Computed values

InAs (F-43m) with Sn replacing 3.12% of the As atoms (5.6×10²⁰ cm⁻³) (periodically arranged neutral impurities, cell dimensions from r2SCAN+rVV10 for the undoped crystal, no spin-orbit interaction) was studied in TASK on r2SCAN geometries (remark: not checked against measurements), where its ΔE on doping of the lowest split VBM level equals -0.465 eV, its SW of the lowest VBM sublevel equals 20 %, its shift of the second-lowest VBM sublevel (doped − undoped) equals 0.220 eV and its spectral weight w of the second-lowest-lying state split from the VB edge equals 79 %.

Within TASK on r2SCAN geometries, BP (F-43m) with C on 3.12% of the B sites (1.3×10²¹ cm⁻³) (periodic array of neutral dopants, at the undoped r2SCAN lattice, no spin-orbit coupling) (remark: the same calculation in HSE06 missed its lab check; the Fermi level is uncertain) is found to have a Fermi level position above the VBM of 1.653 eV.